Q: What does hybrid DFT (HSE06) give for YFe4As2 [#136]?
A: The density of states within about 0.4 eV of the Fermi level is 0.253 states/eV per atom, the spin polarisation near the Fermi level is -52.60 % and the largest spin moment on one atom is 2.836 μB.

Task: estimate the PBEsol+DMFT result for a MnCo4Al5(110) slab [#123] (8.0-Å-thick slab).
Answer: calculated band gap 0.00 eV

Task: estimate the MACE-MPA-0 (machine-learned potential) result for TbCuSb2 [#129].
Answer: formation energy -0.63 eV per atom

Q: What does DFT (PBEsol) give for a neutral vacancy on the scandium sublattice (9-fold site) in Sc3IrGa3 [#12] (pure-element reservoirs, 42-atom supercell)?
A: The formation energy is 3.21 eV.

Q: What does EAM (force field) give for Fe4Ni3 [R3m] (remark: without LO-TO splitting)?
A: The highest zone-center phonon is 444 cm⁻¹.

Q: What does r2SCAN+D4 give for a BeHgS2(11-20) slab [#160] (5.6-Å-thick slab)?
A: The electron affinity is 4.09 eV.

Q: What does DFT (PBEsol) give for a MgYbGa4(11-20) slab [#187] (8.7-Å-thick slab)?
A: The work function is 4.04 eV.

Q: What does OFR2 give for a neutral Zr vacancy (site 2 of 2) in Hf3Zr2Se6Te4 [P3m1] (45-atom cell, from the pure elements) (remark: doubtful: it includes the strain energy of another functional's geometry)?
A: The formation energy is 4.80 eV.

Task: estimate the HISS+SOC result for Bi2S2Te [#166].
Answer: calculated smallest direct gap 0.643 eV

Task: estimate the r2SCAN+rVV10 result for MnFe2Rh9 [#123] (remark: not the ground state).
Answer: density of states within about 0.4 eV of the Fermi level 1.112 states/eV per atom, spin polarisation near the Fermi level 16.01 % and largest spin moment on one atom 3.819 μB

Q: What does hybrid DFT (HSE06) give for a BaNiO2(100) slab [#63] (11.3-Å-thick slab)?
A: The ionization energy is 4.21 eV.

Task: estimate the DFT (PBEsol) result for the (10-10) surface of Mg5Y [R32] (4.8 Å film).
Answer: work function 3.60 eV